DFT results

When P on O's site in beta-Ga2O3 (C2/m) (on the O site with 3 Ga neighbours at a mean 1.91 Å, net spin 1 μB at charge 0 and 0 μB at charge -1) is calculated with HISS (remark: one charge is never the lowest (negative U); the host also self-traps holes; such barriers missed their lab check, and real ones can be far lower), the hole capture barrier from Marcus theory (initial charge state -1) is 1.07 eV.
We ran HSE06 on copper incorporated on the yttrium sublattice (Cu(Y)) in C-type Y2O3 (Y site type: 6 × O at mean 2.28 Å, spin polarization 2 μB at q = 0 and 1 μB at q = -1, metastable minimum used for q = 0) (remark: the carrier changes its orbital on the way; the host also self-traps holes; such barriers missed their lab check, and real ones can be far lower) and found that its hole capture barrier from Marcus theory (initial charge state -1) is 0.00 eV.
When the tin–carbon complex (Sn(Hf)–C(O)) in monoclinic HfO2 (O site type: 3 × Hf at mean 2.08 Å, spin polarization 0 μB at q = +2 and 1 μB at q = +1, metastable minimum used for q = +1) is calculated with HSE06 (remark: it has rearranged away from the named sites; one charge is never the lowest (negative U); such barriers missed their lab check, and real ones can be far lower), the Marcus barrier height for electron trapping at the defect with charge +2 is 0.00 eV.
We ran HSE06 on C on Si's site next to C on Si's site in diamond cubic Si (Fd-3m) (net spin 0 μB at charge 0 and 1 μB at charge -1) (remark: the spin is unsure; may be a broken-symmetry spin state; the pair isn't bound at some charges; other motions may carry the capture; such barriers missed their lab check, and real ones can be far lower) and found that its Marcus barrier height for electron trapping at the defect with charge 0 is 0.73 eV.